Simulation summary

* adsorbate-free Ru(0001), C atom (bonded to 2 H, N and C; one of 2 alike) of intact adsorbed SiMe3(NEt2), coverage 0.99 per nm²: r2SCAN ΔSCF on r2SCAN+rVV10 geometries (remark: its lab check passed, but had no case like this) core-level C 1s binding energy (from the Fermi level, calibrated to one measured line) 285.75 eV
* amorphous mixed oxide of indium, gallium and zinc in the atomic proportions 4:1:1, O atom (neighbours In at 2.04 Å (which has 5 O), In at 2.08 Å (5 O), In at 2.11 Å (5 O)), defect-free, quenched sample 2, 1 eV broadening, energy scale calibrated to ZnO's measured peak: r2SCAN with half a core hole (remark: not checked against measurements; a learned potential made the glass) peak cross-section of the O K-edge absorption (1st of 4 peaks) 0.83 Mb, peak cross-section of the O K-edge absorption (2nd of 4 peaks) 1.10 Mb, peak cross-section of the O K-edge absorption (3rd of 4 peaks) 0.59 Mb, peak cross-section of the O K-edge absorption (4th of 4 peaks) 0.50 Mb
* free-standing Hf₀.₅Zr₀.₅O₂ slab (parent phase: polar orthorhombic Pca21, orientation: (100), cation layers: 2), polar axis c, Hf and Zr in alternate planes, bare, faces named by its polarization as cut: r2SCAN+rVV10 (remark: not checked against measurements; the film left that phase as it relaxed, and what it became depends on the search) mean cation Bader charge in cation layer 1 (counted from the polarization's positive face) 2.59 e, mean cation Bader charge in cation layer 2 (counted from the polarization's positive face) 2.59 e
* alpha-quartz SiO2 in P3221, vacancy of Si, charge -3, spin 1/2, about C1 symmetry, nucleus: O with 1 Si at 1.61 Å, with the most spin: r2SCAN on HSE06 geometries (remark: HSE06, which gave the structure, may spread the hole too far; in a test radical the isotropic part was over 25% off the all-electron value) isotropic ¹⁷O hyperfine coupling a -104 MHz, axial ¹⁷O hyperfine coupling b (A∥ = a + 2b) -98.1 MHz
* gas-phase ion-pair formation e⁻ + GeMe3(SMe) → GeMe2(SMe)⁺ + CH3⁻ + e⁻: B2GP-PLYP-D3(BJ)//ωB97X-D3(BJ) (remark: not checked against measurements) thermochemical threshold energy at 0 K 9.46 eV
* gaseous NClBr, name: bromochloronitrogen: PBE0-D3(BJ)//ωB97X-D3(BJ) (remark: not checked against measurements) vertical ionization energy 10.04 eV, adiabatic ionization energy 9.85 eV, vertical electron affinity 1.60 eV, adiabatic electron affinity (the anion is in loosely held pieces) 2.22 eV, anion vertical detachment energy (the anion is in loosely held pieces) 3.70 eV
* amorphous In-Ga-Zn oxide (In:Ga:Zn = 5:1:6), Zn atom (bonded to 4 O; 3.19 Å from the defect) (the higher in shift of 2 such) at an O vacancy holding two H (charge 0; as two H on metals; the missing O was bonded to 2 In and 1 Ga; nearest metals Ga at 1.8 Å, In at 2.1 Å, Zn at 3.0 Å, In at 3.2 Å and Zn at 3.4 Å): r2SCAN (remark: not checked against measurements; a learned potential made the glass; includes a lasting rearrangement of the glass; with the core hole its sign may differ) initial-state Zn 1s binding-energy shift (relative to its element's mean in the defect-free film) 0.15 eV, initial-state Zn 1s binding-energy shift (relative to the same atom without the defect) -0.04 eV
* elementary step SiCl₃OCH₃* + * → SiCl₂OCH₃* + Cl* on TaSi₂(101̄2) with Si termination: RPBE//rev-vdW-DF2 (remark: not checked against measurements) reaction energy (each species adsorbed separately) -0.83 eV
* TiN(100) (clean surface), benzotriazole adsorbed, 1.16 nm² cell: r2SCAN+rVV10 change in the cell's dipole moment on adsorption (positive if its positive end points outward) -0.22 e Å, change in work function on adsorption 0.31 eV, zero-point correction to the adsorption energy -0.02 eV, harmonic entropy of adsorption (250 °C, 1 bar) -193 J/(mol K)
* aqueous cleavage of the Sn-O bond of Sn(CH3)(OH)2-OSn(OH)2CH3 (a cluster model of a tin-oxo resist) by H2PO4⁻, 3 further explicit waters, etchant at 1 mol/L, a path on which the metal first binds the new group: ωB97M-V/C-PCM//B3LYP-D4 (remark: this method missed its lab check; the metal has fewer neighbors than in many solids, so may react far more easily than its film; the metal may hold too few waters; ωB97M-V's barriers on metals are below measured ones; forms with a further bridge, which can be much lower, were left out) Gibbs energy barrier at 25 °C (largest rise from the reactants or any minimum reached first) 41.6 kJ/mol, log10 of the Eyring rate per bond in s⁻¹ (25 °C, 1 mol/L of etchant) 5.5
* pristine RuAl (110) facet, O atom (in CO; bonded to C) of reacted COS (split into CO (on Ru) and S (on Al and Ru)), coverage 1.00 per nm²: r2SCAN ΔSCF on r2SCAN+rVV10 geometries (remark: its lab check passed, but had no case like this; other products may be lower) core-level O 1s binding energy (from the Fermi level, calibrated to one measured line) 531.70 eV
* polar orthorhombic (Pca21) ZrO2 with Sr on 3.12% of the cation sites and compensating vacancies on 1.56% of the O sites, clamped to the polar phase's (111) plane at +3% biaxial strain, in its own lowest orientation, one quasi-random Zr31SrO63 cell: PBEsol (remark: not checked against measurements) energy relative to the polar Pca21 film 0.0 meV per formula unit
* wurtzite AlN alloyed with Be at 4.17% of the metal sites and O at 4.17% of the non-metal sites, stress-free, one quasi-random Al46Be2N46O2 cell: r2SCAN+rVV10 effective coordination number of O 3.1, mean bond length of O 1.852 Å
* precursor complex for the gas-phase WCl₅ + SiCl₂ → W(SiCl₃)Cl₄ insertion, doublet: ωB97M-V//ωB97X-D3(BJ) (remark: not checked against measurements; strong spin-orbit coupling is left out) enthalpy at 298 K relative to the separated reactants -55.9 kJ/mol
* W at the Σ5 (210)[001] symmetric tilt grain boundary in fcc Cu, 1.17 solute atoms per nm²: RPBE (remark: the same calculation in r2SCAN missed its lab check) segregation energy from its most stable site in bulk Cu (negative if bound) (most stable site) -0.16 eV
* amorphous In-Ga-Zn oxide (In:Ga:Zn = 1:1:4), In atom (with a share of the trapped electrons; neighbours O at 2.04, 2.17, 2.28 and 2.33 Å; nearest metal In at 2.77 Å; 4.16 Å from the defect) at interstitial H (charge -1; as a hydroxyl; nearest metals Ga at 2.5 Å, Zn at 2.7 Å, In at 2.8 Å, Ga at 3.4 Å and Zn at 3.6 Å): r2SCAN (remark: a learned potential made the glass; metals trap two of the electrons, and in HSE06 such forms are almost never as stable as charge +1; includes a lasting rearrangement of the glass) gain of s electrons in the atom's sphere (relative to the same atom without the defect) 0.10
* gas-phase oxidative addition of CH₃CH₂I to Ru(C₆H₆) to form Ru(C₂H₅)(C₆H₆)I: ωB97X-D3(BJ) C-I distance (broken bond, in the product) 3.28 Å, C-I Mayer bond order (broken bond, in the product) 0.00, Ru-C distance (new bond in the product) 2.05 Å, Ru-C Mayer bond order (new bond in the product) 0.90, Ru-I distance (new bond in the product) 2.66 Å, Ru-I Mayer bond order (new bond in the product) 0.85
* amorphous mixed oxide of indium, gallium and zinc in the atomic proportions 2:3:1, In atom (bonded to 5 O; 3.41 Å from the defect) at interstitial H (charge +1; as a hydroxyl; nearest metals Ga at 2.4 Å, Zn at 2.8 Å, In at 2.8 Å, In at 3.4 Å and In at 3.5 Å): LAK on r2SCAN geometries (remark: such values missed their lab check, which had only other elements; a learned potential made the glass) quadrupole coupling C_Q of ¹¹⁵In -290 MHz
* wurtzite GaN in P63mc, P on N's site, charge +1, spin 1/2, about C1 symmetry, nucleus: P with 4 Ga at 2.23 to 2.29 Å, part of the defect and with the most spin: DD-PBE0 on HSE06 geometries (remark: the isotropic part lacks core polarization) isotropic ³¹P hyperfine coupling a 24.5 MHz, axial ³¹P hyperfine coupling b (A∥ = a + 2b) 135 MHz
* cleavage of NH₂* into NH* and H* on Rh(111) with 7.9 NH per nm² preadsorbed, 1.01 nm² cell: harmonic transition-state theory on rev-vdW-DF2 (remark: this method missed its lab check on clean surfaces' barriers; the layer rearranges into a higher form than its reference, and a lower one may exist; the barrier may be too high, as the path starts above the reactants' lowest state) log10 of the forward rate constant in s⁻¹ (200 °C) -0.7, log10 of the forward rate constant in s⁻¹ (300 °C) 1.7, log10 of the forward rate constant in s⁻¹ (400 °C) 3.4
* CH₃NH* ⟶ CH₂NH* + H* at the Si-terminated (011) facet of PtSi (lattice constants b < a < c): RPBE//rev-vdW-DF2 (remark: not checked against measurements) reaction energy (each species adsorbed separately) 0.10 eV
* IrOF₂ + F⁻ channel of DEA to gaseous IrOF₃: CCSD(T)//ωB97X-D3(BJ) (remark: not checked against measurements; some of this molecule's thresholds have a large triples correction) thermochemical threshold energy at 0 K -0.38 eV
* diamond cubic elemental silicon in Fd3̄m, interstitial C, with the pure elements as reservoirs: rev-vdW-DF2 with HSE06 band edges (remark: a lower state may be missing; not checked against measurements) formation energy with Fermi level in mid gap 3.56 eV, most stable charge with Fermi level in mid gap 0.00 e
* tetragonal BaTiO3 in P4mm, Cu on Ti's site: DD-RSH-CAM (remark: the perfect host is probably unstable at 0 K; a charge may not be stable; a further charge may be stable; this method missed its lab check) lowest stable charge -3 e
* La- and Nb-codoped o-ZrO₂ (Pca2₁), La at 6.25% and Nb at 6.25% of the cation sublattice, (001) film at +2% biaxial strain, one quasi-random Zr28La2Nb2O64 cell: r2SCAN+rVV10 (remark: not checked against measurements) calculated band gap (counting any defect levels) 3.60 eV
* zinc-blende GaAs in F-43m, Ga on As's site, charge -2: r2SCAN Bader charge of Ga (one atom 0.0 Å from the defect's centre) -0.05 e, Bader charge of Ga (mean over 4 atoms 2.4 Å from the defect's centre) 0.44 e, Bader charge of As (mean over 11 atoms 4.0 Å from the defect's centre) -0.67 e
* aqueous conversion of [Zn(C3H6NO2)(H2O)4]⁺ (octahedral, singlet, ligand bound by 1 amine N and 1 carboxyl O) to [Zn(C3H6NO2)(H2O)3]⁺ (trigonal bipyramidal, singlet, ligand bound by 1 amine N and 1 carboxyl O), balanced by liquid water; ligand, in any protonation state: L-alaninate: ωB97M-V/SMD//B3LYP-D4 with no outer waters (remark: not checked against measurements) standard Gibbs energy change at 25 °C 5.6 kJ/mol
* perovskite SrTiO3 with 1 Sc for Ti and 1 Ta for Ti in 8 formula units, lowest arrangement found, stress-free, space group P1, pseudocubic axes a ≤ b ≤ c: PBEsol (remark: not checked against measurements; functionals give different space groups) lattice constant a 3.923 Å, lattice constant b 3.924 Å, lattice constant c 3.929 Å, volume per formula unit 60.50 Å³, mean bond angle at the anions that join octahedra 167.5 degrees, largest deviation of a cell angle from 90° 0.2 degrees
* the gas-phase dissociation FeCl2(CO)2 → FeCl2(CO) + CO: PBE0-D3(BJ)//ωB97X-D3(BJ) (remark: not checked against measurements) bond dissociation energy at 0 K 0.60 eV
* vacant In site near the boundary between non-crystalline HfO₂ and non-crystalline In₃GaZn₂O₈, 3.2 Å into the amorphous In3GaZn2O8 from interface 1: HSE06 (remark: one site in one model; shallow levels aren't counted; includes a wider rearrangement of the stack; a broken-symmetry spin state) stable charge with the Fermi level at the VBM of amorphous In3GaZn2O8 2 e, stable charge with the Fermi level at the CBM of amorphous In3GaZn2O8 -3 e
* the gas-phase dissociation Mo(OH)4 → Mo(OH)3 + OH: r2SCAN-D4//ωB97X-D3(BJ) (remark: not checked against measurements) bond dissociation energy at 0 K 3.67 eV
* cleavage of the Si–N bond of the silicon nitride cluster model Si(NH₂)₃-N(SiH₃)₂ by H₃PO₄ in aqueous solution, 3 further explicit waters, etchant at 1 mol/L, associative path: PBE0-D3(BJ)/SMD//B3LYP-D4 (remark: this method missed its lab check) Gibbs energy of the reactant complex relative to the separated reactants (25 °C) -13.9 kJ/mol, Gibbs energy of the first transition state relative to the separated reactants (Si-O forms, 25 °C) 6.0 kJ/mol, Gibbs energy of the first intermediate relative to the separated reactants (adduct, 25 °C) -26.0 kJ/mol, Gibbs energy of the second transition state relative to the separated reactants (2 H transfers, 25 °C) -18.8 kJ/mol, Gibbs energy of the second intermediate relative to the separated reactants (adduct, 25 °C) -73.5 kJ/mol, Gibbs energy of the third transition state relative to the separated reactants (2 H transfers, 25 °C) -40.6 kJ/mol